Computed values

At the r²SCAN+D4 level, Mg3Hg2S5 in No. 160 shows a mh* (harmonic average over directions) of 0.456 m0.
According to SevenNet-0 (machine-learned potential), SrPt6B2 in P6/mmm has an enthalpy of formation of -0.51 eV per atom.
At the r²SCAN+rVV10+SOC level, Ti2Zn2Sn in Cmmm (on the lattice of Sc2Zn2Sn) shows a calculated electronic band gap of 0.00 eV.
According to LDA, InTiSeS in No. 160 has a near-Fermi-level density of states (DOS, window half-width ≈ 0.2 eV) of 0.534 states/eV per atom and an avg. Fermi velocity vF of 3.963 10⁵ m/s.
At the PBEsol level, SnCd3Te4 in No. 121 (on the lattice of Zn3SnTe4) (remark: without LO-TO splitting) shows a top zone-centre optical mode of 193 cm⁻¹.
According to r2SCAN, AlIn4As5 in No. 82 (on the lattice of In4AlP5) has a calculated electronic band gap of 1.18 eV.
According to PBEsol, CdAgPO4 in I-4 (remark: without LO-TO splitting) has a top zone-centre optical mode of 981 cm⁻¹.
According to r²SCAN+D3(BJ), HfW3S6Te2 in P3m1 has a lowest ω_opt(Γ) (< 0 if imaginary) of 13.83 cm⁻¹.
According to rVV10, NbMoVS6 in No. 8 (+2% biaxial strain in the (001) plane, other dimensions held) (remark: without LO-TO splitting) has a top zone-centre optical mode of 381 cm⁻¹.
According to r2SCAN, RuTa in No. 62 has an enthalpy of formation of -0.29 eV per atom.
At the HSE06 level, SrH2CaO2BrCl in No. 8 (on the lattice of SrH2PbO2BrCl) shows a calculated min. direct gap of 5.742 eV.
According to PBEsol, AlB3P2Sb2 in No. 35 (at 6 GPa) has a near-Fermi-level density of states (DOS, window half-width ≈ 0.2 eV) of 0.074 states/eV per atom.